Simulation summary

amorphous InGaZnO4, O atom (bonded to 4 Zn; 3.01 Å from the defect) at an O vacancy (charge +2; the missing O was bonded to 3 In and 1 Zn; nearest metals In at 2.2 Å, In at 2.4 Å, Zn at 2.5 Å, In at 2.5 Å and Zn at 3.1 Å) by HSE06 on r2SCAN geometries (remark: such values missed their lab check; a learned potential made the glass) => ¹⁷O quadrupolar coupling constant C_Q 3.42 MHz
amorphous In-Ga-Zn-O (In:Ga:Zn = 3:1:2), O atom (bonded to 1 In, 1 Ga and 1 Zn at 1.81 to 2.17 Å) (the higher in coupling of 2 such), defect-free, quenched sample 7 by DFT (r2SCAN) (remark: such values missed their lab check; a learned potential made the glass) => ¹⁷O quadrupolar coupling constant C_Q 5.21 MHz, electric-field-gradient (EFG) asymmetry η 0.40